Computed values

cubic U₃ReO₁₂ [Im3̄m] by GAM → net spin moment 0.06 Bohr magnetons per atom
trigonal Sr₃Pd₄Bi₂Sb₂ [P3̄m1] by PBEsol → lattice parameter along the a axis 4.754 angstrom, unit cell dimension c 13.91 angstrom
LiCo₂O₄ spinel, neutral Co-on-Li antisite (Co_{Li}), 28-atom host supercell by BEEF-vdW → density of states within about 0.4 eV of the Fermi energy 0.749 states/eV per atom, spin polarization around the Fermi energy -42.86 %, net spin magnetization integrated over the cell 5.947 μB, highest spin moment of any atom 2.502 μB
hexagonal ScPd₆Pb₂ [P6̄2m] by r²SCAN+rVV10 → average volume per atom 17.4 Å3/atom
triclinic AlPSSe₃ [P1], neutral S vacancy defect (Vac_{S}), 36-atom host supercell by DD-r²SCANH → calculated widest band gap in the vicinity of the Fermi level 2.938 eV, calculated energy separation between the highest filled and lowest empty states 2.938 eV
tetragonal Rb₂TeCl₂Br₄ (101) surface [I4/m], 6.1 Å thick film by r2SCAN → electron affinity (EA) 3.68 eV
rhombohedral Pt₃Cu₄ (112̄0) surface [R3m], 5.3 Å thick film by PET-OMat-S (machine-learned potential) → surface energy per unit area 1.85 J m⁻²
tetragonal Al₂TeSe₄ (100) surface [I4/m], 11.2 Å thick film by PBEsol → surface energy per unit area 0.27 J m⁻²
ScZr₄N₅, (110) thin film, ≈10-Å-thick layer, film plane {210} in the underlying cubic frame, outermost N exchanged for C by HSE06 → density of states within about 0.2 eV of the Fermi energy 0.227 states/eV per atom
rhombohedral NaRuF₆ [R3̄], Fe incorporated on the Ru sublattice (Fe_{Ru}), on 1 of 4 sublattice sites by HSE06 (remark: doubtful) → calculated widest band gap in the vicinity of the Fermi level 2.968 eV
tetragonal ZnAl₃ (110) surface [P4/mmm], 10.0 Å thick film by HSE06 (remark: doubtful) → density of states within about 0.2 eV of the Fermi energy 0.280 states/eV per atom
Sc2CoSnO6 [R3], neutral Sc-on-Co antisite, 40-atom cell by PBEsol+DMFT → largest screened d-shell local moment in the paramagnetic phase 2.886 μB, largest equal-time local magnetic moment of any d shell 2.912 μB
rhombohedral CsCrSe₂ (112̄0) surface [R3̄m], 3.9 Å thick film by PBEsol → electron work function 3.19 eV
tetragonal ordered Ge₀.₁₂₅Si₀.₈₇₅ [P4̄m2], neutral Ge interstitial (Geᵢ), 64-atom simulation cell, Ge-rich chemical potentials by r2SCAN (remark: doubtful) → ΔEf 4.35 eV
Zr4Zn6Al3Sn3 [Fmmm] by SevenNet-l3i5 (machine-learned potential) → G_VRH 29.01 GPa, aggregate Young's modulus Y (VRH) 78.10 GPa, highest Gamma-point phonon wavenumber of the calculated cell 276.8 cm⁻¹, mixing energy relative to Zr₂Zn₃Al₃ and Zr₂Zn₃Sn₃ in the Pmmm structure -21.68 meV per atom, polycrystalline Poisson's ratio ν (Hill average) 0.346, polycrystalline P-wave velocity 4.254 km s⁻¹
monoclinic Ge₅Se₆ [C2/m], neutral Ge vacancy defect (Vac_{Ge}) (site 1 of 3), 33-atom simulation cell, Ge-rich chemical potentials by PET-OMat-S (machine-learned potential) → ΔEf 1.27 eV